Simulation summary

At the r²SCAN level, tetragonal K2MgGeSe4 (I-42m) (+3.6% biaxial strain in the (110) plane) shows an E_strain of 11.90 meV per atom and a direction-averaged in-plane stress σip (positive for tension) of 1.852 GPa.